First-principles data

| Compound | Theory | Result |
|---|---|---|
| Cr on S's site in free-standing monolayer 2H-MoS2 | r²SCAN+rVV10 | stable charge state at midgap Fermi level 0.00 e |
| C_S in free-standing monolayer 2H-WS2 under 2% biaxial tensile strain | rev-vdW-DF2 | stable charge state at midgap Fermi level 0.00 e |
| Ge adatom on free-standing monolayer 2H-WSe2 | hybrid DFT (HSE06) | stable charge state at midgap Fermi level 0.00 e; highest stable charge state 1 e; lowest accessible stable charge state q 0.00 e |